Simulation summary

DFT-PBEsol gives CaIrAl4Si2 (P4/mmm) (strained +2.4% in shear between [100] and [001]) a density of states within about 0.2 eV of the Fermi level of 0.202 states/eV per atom, an energy relative to the unstrained cell of 1.880 meV/atom and a shear stress of 1.402 GPa.
DFT-PBEsol gives ordered Hg0.2Zn0.8S0.4Se0.6 (R3m) ((10-10) plane strained biaxially by -2.4%, remaining dimensions unchanged) a calculated smallest direct gap of 0.849 eV.
MACE-MPA-0+D3(BJ) (machine-learned potential) predicts that Zn4ScGaO7 (P63/mmc) has a bulk modulus of 155 GPa.
WC predicts that RhAgCuAl5 (P3m1) has a density of states within about 0.2 eV of the Fermi level of 0.344 states/eV per atom.